Calculated properties

ordered CdS0.5Se0.5 (R3m), neutral S on the Se site (site 2 of 2), 32-atom cell | DFT (r2SCAN) | calculated max. energy gap near EF: 1.110 eV | calculated energy gap between occupied and unoccupied states: 1.110 eV
diamond (C), neutral C interstitial, 32-atom cell | r2SCAN+D4 (remark: doubtful) | calculated max. energy gap near EF: 1.631 eV [lab value: C (diamond, Fd-3m): band gap 5.45 eV (undoped)]
Sc5AlN6 (P2/m) | DFT (r2SCAN) | calculated max. energy gap near EF: 0.539 eV | calculated energy gap between occupied and unoccupied states: 0.539 eV
ordered Ge1.5Si1.5N4 (P-6), Si-site Al, 1 in 6 | DFT (PBEsol) (remark: doubtful: the moment doesn't fit the electron count, so bands are partly filled on this k-mesh) | calculated max. energy gap near EF: 3.011 eV | calculated energy gap between occupied and unoccupied states: 0.000 eV
ordered In0.5Al0.5N (I-42d), In-site Zr, 1 in 8 | r2SCAN+rVV10 | calculated max. energy gap near EF: 1.942 eV | calculated energy gap between occupied and unoccupied states: 0.000 eV [lab value: In0.5Al0.5N (alloy, wurtzite, P63mc): optical gap 2.56 eV (film, sputtered on sapphire, degenerate n-type 10^20-10^21 cm-3, Burstein-Moss shifted)]
wurtzite AlAs (P63mc) | HSEsol | calculated max. energy gap near EF: 2.508 eV | calculated energy gap between occupied and unoccupied states: 2.508 eV [lab value: AlAs (F-43m): band gap 2.17 eV (298 K)]
InVC2 (R3m) | hybrid DFT (HSE06) | calculated max. energy gap near EF: 1.238 eV | calculated energy gap between occupied and unoccupied states: 1.238 eV
Pb3ZrTi2O9 (Pmm2) | HSEsol | calculated max. energy gap near EF: 3.283 eV | calculated energy gap between occupied and unoccupied states: 3.283 eV
ordered Hf0.75Zr0.25O2 (Pmm2) | PW91 | calculated max. energy gap near EF: 4.393 eV | calculated energy gap between occupied and unoccupied states: 4.393 eV
Ta3SbO10 (Pm), neutral O interstitial, 28-atom cell | DFT (PBEsol) | calculated max. energy gap near EF: 1.754 eV | calculated energy gap between occupied and unoccupied states: 1.754 eV
CuGaW2O8 (P2), O-site N (site 4 of 4), 1 in 16 | DFT (PBEsol) | calculated max. energy gap near EF: 0.967 eV | calculated energy gap between occupied and unoccupied states: 0.000 eV
BN (P3m1), under +1% of biaxial strain in the (0001) plane | DFT (r2SCAN) | calculated max. energy gap near EF: 4.846 eV | calculated energy gap between occupied and unoccupied states: 4.846 eV [lab value: unstrained BN (hexagonal, P63/mmc): band gap 6.0 eV]
TiGeO4 (Cmmm), neutral Ge-on-Ti antisite, 24-atom cell | DFT-LDA | calculated max. energy gap near EF: 1.353 eV | calculated energy gap between occupied and unoccupied states: 1.353 eV
NaCl, neutral vacancy on the Cl sublattice, 32-atom cell | DFT (PBE) | calculated max. energy gap near EF: 4.185 eV | calculated energy gap between occupied and unoccupied states: 0.000 eV [lab value: undoped NaCl (Fm-3m): band gap 8.75 eV]
CuAu-ordered Ga2PAs (P-4m2), Hg substituting for Ga, 12.5% Hg | DFT (r2SCAN) | calculated max. energy gap near EF: 0.758 eV | calculated energy gap between occupied and unoccupied states: 0.000 eV [lab value: undoped GaP0.5As0.5 (alloy, F-43m): band gap 2.05 eV]
ordered Na0.5K0.5Cl (R-3m), neutral O in an interstitial position, 28-atom cell | HSE06@PBE | calculated max. energy gap near EF: 5.319 eV | calculated energy gap between occupied and unoccupied states: 5.319 eV